trigonal Ga2SeS (space group P-3m1), (0001) surface plane
functional: band alignment in G0W0 (on r2SCAN's bands)
ionization energy (G0W0): 6.50 eV
EA (G0W0, most stable surface): 3.90 eV

monoclinic NbOI2 (space group C2), (100) surface plane
functional: band alignment in G0W0 (on r2SCAN's bands)
ionization energy (G0W0): 6.12 eV
EA (G0W0, most stable surface): 4.32 eV

cubic Li3OCl (space group Pm-3m), (100) surface plane
functional: band alignment in G0W0 (on r2SCAN's bands)
ionization energy (G0W0): 7.38 eV
EA (G0W0, most stable surface): -0.50 eV

orthorhombic TlBiO2(NO3)2 (space group I2_12_12_1), (010) surface plane
functional: band alignment in G0W0 (on r2SCAN's bands)
ionization energy (G0W0): 9.44 eV
EA (G0W0, most stable surface): 6.37 eV